DFT results

r²SCAN run on YScPt2Sb2 (P-4m2) (remark: doubtful: it includes the strain energy of another functional's geometry) finished: energy of mixing ΔE_mix (reference states: YPtSb and ScPtSb, both in space group F-43m) = 10.70 meV/atom